Crystal & Space group & Theory & Result \\
\hline
KTl2CrBr6 & R-3 & hybrid DFT (HSE06) & maximum absolute local magnetic moment on Cr (atomic-sphere integration) 2.91 μ_B \\
TiCoGe & Pnma & DFT (r2SCAN) & site-projected magnetic moment of Co 0.91 μ_B \\
Cs$_2$NpBr$_2$Cl$_4$ & I4/mmm & r²SCAN+rVV10 shifted to the HSE06 gap & zero-frequency electronic refractive index 1.75; electronic contribution to the dielectric constant 3.07; index of refraction at 589 nm 1.78; Δn(λ → ∞) 0.028; optical birefringence at 589 nm 0.034; Abbe number 34 \\
TlBa$_2$ReN$_4$ & P2$_1$/m & r²SCAN shifted to the HSE06 gap & index of refraction at 589 nm for light polarized 21° from the c-axis 2.67; b-axis refractive index at 589 nm 2.74; refractive index at 589 nm in a direction 15° from the a axis 2.75 \\
Sc4MgRhCu2 & R-3m & DFT (r2SCAN) & real part of the dielectric function at 633 nm -2.1; imaginary part of the dielectric function at 633 nm 14 \\
Y$_2$Rh$_5$Zn$_2$Sn & P4/mbm & DFT (r2SCAN) & mean atoms-in-molecules (AIM) charge on Y 1.75 e; mean atoms-in-molecules (AIM) charge on Rh -0.82 e; mean atoms-in-molecules (AIM) charge on Zn 0.06 e; mean atoms-in-molecules (AIM) charge on Sn 0.49 e \\
NaNiInCl6 & P-31c & r²SCAN+U & enthalpy of formation -1.43 eV atom⁻¹ \\
NaLiHfCl$_6$ & P$\bar{3}$1c & r²SCAN+rVV10 & Hf–Cl nearest-neighbor distance 2.45 Å; Li–Cl nearest-neighbor distance 2.53 Å; Na–Cl nearest-neighbor distance 2.78 Å \\